At the r2SCAN+rVV10 level, one H2 molecule in amorphous SiO2 of ordinary density, built by bond switching (at one cell's bottleneck, centred 2.37 Å from the nearest atom of the undisturbed glass, closest contact H to O 2.23 Å, at the transition state) (remark: the glass is a bond-switching model; what the saddle joins is unconfirmed) shows a net Bader charge on the molecule of 0.00 e, a molecular bond length of 0.741 Å, a maximum displacement d_max of any glass atom of 0.10 Å and a strain energy E_strain of the host glass of 0.04 eV.